Calculated properties

Ti$_{4}$CoZn$_{3}$ (1 1 0) [#123], 10.7 Å thick
functional: r2SCAN meta-GGA
net spin moment: 0.32 Bohr magnetons per atom

B2 GdAl [#221]
functional: rMS-RPBEl
net spin moment: 3.57 Bohr magnetons per atom

MnGa$_{2}$O$_{4}$ (0 1 0) [#12], 7.5 Å thick
functional: vdW-DF-cx
remark: not the ground state
net spin moment: 0.71 Bohr magnetons per atom

Er3GaO [Pm-3m]
functional: DFT (PBEsol)
net spin moment: 1.44 Bohr magnetons per atom

Sc2MnRh3 [Cmmm], (010) surface, 6.6 Å film
functional: r2SCAN meta-GGA
net spin moment: 0.75 Bohr magnetons per atom

VSiO$_{3}$ (0 0 1) [#15], 9.9 Å thick
functional: optPBE-vdW
remark: not the ground state
net spin moment: 0.50 Bohr magnetons per atom

Rb$_{2}$NaNiF$_{6}$ (1 1 0) [#225], 11.8 Å thick
functional: r2SCAN meta-GGA
remark: doubtful
net spin moment: 0.17 Bohr magnetons per atom

wolframite-type iron(II) molybdate, (001) slab, 9.8 Å film
functional: HISS
net spin moment: 0.67 Bohr magnetons per atom